First-principles data

Compound, Symmetry, Case, Method, Remark, Result
Ta₂Si, #140, -, RPBE, not checked against measurements, "ρ₀λ product along a (constant mean free path approximation) 18.5 ×10⁻¹⁶ Ω m²; ρ₀λ product along c (constant mean free path approximation) 14.5 ×10⁻¹⁶ Ω m²; (ρ₀λ)_avg, average over transport directions, constant mean free path 17.0 ×10⁻¹⁶ Ω m²"
B2 IrAl, -, structure optimized with r2SCAN, PBEsol, -, ρ₀λ product (constant mean free path approximation) 22.8 ×10⁻¹⁶ Ω m²
Zr₅Sn₃Se, #193, structure optimized with r2SCAN, r2SCAN, -, ρ₀λ product along a (constant mean free path approximation) 47.5 ×10⁻¹⁶ Ω m²; ρ₀λ product along c (constant mean free path approximation) 22.2 ×10⁻¹⁶ Ω m²; ratio λ/⟨σ⟩ of mean free path to direction-averaged conductivity (constant λ) 34.4 ×10⁻¹⁶ Ω m²
K₃Hg₁₁, #71, r2SCAN-optimized geometry with lattice parameters a < b < c, PBEsol, -, "ρ₀λ product along a (constant mean free path approximation) 25.1 ×10⁻¹⁶ Ω m²; resistivity–mean free path product for transport along b, constant-λ approximation 31.5 ×10⁻¹⁶ Ω m²; ρ₀λ product along c (constant mean free path approximation) 29.3 ×10⁻¹⁶ Ω m²; ratio λ/⟨σ⟩ of mean free path to direction-averaged conductivity (constant λ) 28.4 ×10⁻¹⁶ Ω m²"
B2 ScIr, #221, structure optimized with r2SCAN, HSE06, -, ρ₀λ product (constant mean free path approximation) 42.2 ×10⁻¹⁶ Ω m²
Bi₄I, #12, "r²SCAN geometry, b < c < a setting", PBEsol, "without dispersion, so weakly bound layers or chains may lie too far apart", ratio λ/⟨σ⟩ of mean free path to direction-averaged conductivity (constant λ) 56.9 ×10⁻¹⁶ Ω m²
Li₂AuGa, #216, structure optimized with r2SCAN, LAK, -, ρ₀λ product (constant mean free path approximation) 8.92 ×10⁻¹⁶ Ω m²
La5Pb3As, P63/mcm, r2SCAN structure, LAK, "its Fermi surface is small, so slight doping could change this greatly", ρ₀λ product along a (constant mean free path approximation) 318 ×10⁻¹⁶ Ω m²; ρ₀λ product along c (constant mean free path approximation) 229 ×10⁻¹⁶ Ω m²; ratio λ/⟨σ⟩ of mean free path to direction-averaged conductivity (constant λ) 282 ×10⁻¹⁶ Ω m²
YAgSb2, P4/nmm, r2SCAN structure, PBEsol, -, ρ₀λ product along a (constant mean free path approximation) 17.0 ×10⁻¹⁶ Ω m²; ρ₀λ product along c (constant mean free path approximation) 66.0 ×10⁻¹⁶ Ω m²; ratio λ/⟨σ⟩ of mean free path to direction-averaged conductivity (constant λ) 22.5 ×10⁻¹⁶ Ω m²
CsCl-type LiAg, -, structure optimized with r2SCAN, PBEsol, -, ρ₀λ product (constant mean free path approximation) 9.71 ×10⁻¹⁶ Ω m²
YCuSi, #194, structure optimized with r2SCAN, r2SCAN + spin-orbit coupling, -, ρ₀λ product along a (constant mean free path approximation) 24.6 ×10⁻¹⁶ Ω m²; ρ₀λ product along c (constant mean free path approximation) 33.7 ×10⁻¹⁶ Ω m²; ratio λ/⟨σ⟩ of mean free path to direction-averaged conductivity (constant λ) 27.0 ×10⁻¹⁶ Ω m²
Ni13In9, C2/m, "r2SCAN structure, axes b < c < a", r2SCAN, -, ratio λ/⟨σ⟩ of mean free path to direction-averaged conductivity (constant λ) 17.1 ×10⁻¹⁶ Ω m²
CaRh2Ge2, I4/mmm, r2SCAN structure, HSE06, -, ρ₀λ product along a (constant mean free path approximation) 22.4 ×10⁻¹⁶ Ω m²; ρ₀λ product along c (constant mean free path approximation) 13.9 ×10⁻¹⁶ Ω m²; ratio λ/⟨σ⟩ of mean free path to direction-averaged conductivity (constant λ) 18.6 ×10⁻¹⁶ Ω m²
HfCoAs, #62, "crystal structure from r2SCAN, cell edges b, a, c in order of increasing length", PBEsol, "its Fermi surface is small, so slight doping could change this greatly", "ρ₀λ product along a (constant mean free path approximation) 231 ×10⁻¹⁶ Ω m²; resistivity–mean free path product for transport along b, constant-λ approximation 127 ×10⁻¹⁶ Ω m²; ρ₀λ product along c (constant mean free path approximation) 173 ×10⁻¹⁶ Ω m²; ratio λ/⟨σ⟩ of mean free path to direction-averaged conductivity (constant λ) 167 ×10⁻¹⁶ Ω m²"
D022 Al₃Ti, -, Al3Ti-type structure, LAK, not checked against measurements, "ρ₀λ product along a (constant mean free path approximation) 14.0 ×10⁻¹⁶ Ω m²; ρ₀λ product along c (constant mean free path approximation) 14.9 ×10⁻¹⁶ Ω m²; (ρ₀λ)_avg, average over transport directions, constant mean free path 14.3 ×10⁻¹⁶ Ω m²"
MgAg₂Zn, #225, structure optimized with r2SCAN, r2SCAN + spin-orbit coupling, -, ρ₀λ product (constant mean free path approximation) 8.84 ×10⁻¹⁶ Ω m²